formula; symmetry; system; functional; remark; work function [eV]
Zr3Au; P4/mmm; (110) surface, 4.5 Å film; MS-B86bl; -; 3.79
HfNb2VC4(100); I4/mmm, no. 139; t_film = 8.9 Å; DFT (PBEsol); doubtful; 3.70
Cr2SbTe6; P-31m; (11-20) surface, 3.5 Å film; DFT (PBEsol); not the ground state; 4.64
MgRuNiGa(110); F-43m, no. 216; t_film = 10.5 Å; BEEF-vdW; -; 4.47
MgSc2Mn; P4/mmm; (110) surface, 6.7 Å film; HSE06 hybrid DFT; doubtful; 3.48
Ti3W3Al2(10-10); R32, no. 155; t_film = 8.2 Å; HSE06 hybrid DFT; -; 4.02
lanthanum monosilicide (LaSi); -; (001)-oriented film, thickness of about 12 Å, with substitution of the outermost La by Zr; DFT (PBEsol); -; 3.87
V7Ge; I4/mmm; (100) surface, 6.3 Å film; vdW-DF2; -; 4.81
ZrAg4(001); Immm, no. 71; t_film = 21.8 Å; DFT (PBEsol); -; 3.61
Ti3Ni2Si4(001); C2/m, no. 12; t_film = 6.8 Å; r2SCAN+rVV10; -; 4.13
La2PtSn2(010); C2/m, no. 12; t_film = 9.3 Å; rev-vdW-DF2; -; 3.62
W6Mo(110); C2/m, no. 12; t_film = 8.7 Å; DFT-LDA; -; 4.82